Formula & Symmetry & System & Functional & Remark & Result \\
\hline
Ir(111) with a quarter monolayer of O adsorbed at fcc hollows in a (2×2) pattern & - & C atom (in CO; bonded to O, and to Ir of the surface) of reacted COS (split into CO (on Ir) and S (on Ir)), coverage 0.98 × 10¹⁴ cm⁻² & r2SCAN ΔSCF on r2SCAN+rVV10 geometries & its lab check passed, but had no case like this; other products may be lower & BE(C 1s) relative to the Fermi edge with single-line experimental calibration 286.10 eV \\
4H-SiC & P6$_3$mc & vacancy–boron defect pair (VC–BSi), hk pair with h on the C sublattice and k on the Si sublattice, net magnetic moment 1 μB when the charge is 0 and 0 μB when it is -1 & DD-r2SCAN & - & (0/-) charge transition level above the VBM 2.89 eV; (0/-) charge transition level below the CBM 0.61 eV \\
gas-phase dissociative ionization e⁻ + ZnMe(OMe) → ZnMe + OCH3⁺ (rearranged) + 2 e⁻ & - & - & B2GP-PLYP-D3(BJ)//ωB97X-D3(BJ) & not checked against measurements & 0 K thermochemical limit for the reaction 10.91 eV \\
an extra B atom in amorphous MoN & - & in one cell, at the highest saddle of the easiest endless path, with nearby atoms N 2.09, Mo 2.10, Mo 2.16, Mo 2.19, Mo 2.19, Mo 2.22 Å away, without zero-point energy & RPBE on rescaled r2SCAN geometries & not checked against measurements; for H in metallic glasses such barriers are mostly above the measured ones; a learned potential made the glass & activation energy of permeation (per atom, from α-rhombohedral B) 1.41 eV; diffusion energy barrier 1.33 eV \\
reaction of surface-bound Mo(NH)Cl$_4$ with one hydrogen adatom that leaves Mo(NH)Cl$_3$ and HCl adsorbed on the Mo/N-terminated (001) face of beta-phase Mo$_2$N & - & - & harmonic transition-state theory on RPBE//rev-vdW-DF2 & close to its periodic image, so may depend on the cell's size; only an estimate, as no saddle converged & common logarithm of the rate constant of the forward reaction in s⁻¹ per site, at 200 °C and unit coverages -17.8; common logarithm of the rate constant of the forward reaction in s⁻¹ per site, at 300 °C and unit coverages -12.0; common logarithm of the rate constant of the forward reaction in s⁻¹ per site, at 400 °C and unit coverages -8.0 \\
gas-phase dissociative ionization e⁻ + Ru(CO)3(PMe3) → Ru(CO)2(PMe3)⁺ + CO + 2 e⁻ & - & - & r2SCAN-D4//ωB97X-D3(BJ) & not checked against measurements & 0 K thermochemical limit for the reaction 8.52 eV \\
bare monoclinic ZrO2(-111) & - & ordered monolayer of the thiol C12H10S (R-SH → RS* + H*, R = biphenyl-4-yl, H* on a surface anion), 4.51 molecules per nm², 2 per cell & optB88-vdW on rev-vdW-DF2 geometries & not checked against measurements; protons moved, so the layer isn't quite the equation's product & per-molecule reaction energy ΔE$_r$ (from the uncoated surface and gaseous reactant, ΔE$_r$ < 0 favorable) -1.93 eV \\
clean C54-TiSi$_2$(001) & - & inhibitor layer of acetylacetone (enol) (bound by Hacac → C5H7O2* + H*), slab cell with a surface area of 1.57 nm² & optB88-vdW//r2SCAN+rVV10 & r2SCAN+rVV10 missed its lab check on layers' densities and losses; the slab has a lower form & differential reaction energy per molecule between coverages of 0 and 0.6 nm⁻² -3.05 eV; differential reaction energy per molecule between coverages of 0.6 and 1.3 nm⁻² -3.05 eV; differential reaction energy per molecule between coverages of 1.3 and 1.9 nm⁻² -2.86 eV; differential reaction energy per molecule between coverages of 1.9 and 2.6 nm⁻² -2.93 eV; differential reaction energy per molecule between coverages of 2.6 and 3.2 nm⁻² 0.01 eV \\